| formula | system | functional | remark | Gibbs free energy of activation ΔG‡ at 25 °C for the greatest climb from the reactants or any previously reached minimum [kJ mol⁻¹] |
|---|---|---|---|---|
| F⁻-induced Y–O bond scission in the Y$_{2}$O$_{3}$ model cluster Y(OH)F(H$_{2}$O)-OY(OH)$_{2}$(H$_{2}$O) in water | 1 M etchant, 3 extra explicit solvent waters, competing path to the lowest found, bond from metal to incoming group forms first | PBE0-D3(BJ)/SMD//B3LYP-D4 | this method missed its lab check; the metal has fewer neighbors than in many solids, so may react far more easily than its film; the metal may hold too few waters; ωB97M-V's barriers on metals are below measured ones; forms with a further bridge, which can be much lower, were left out | 44.5 |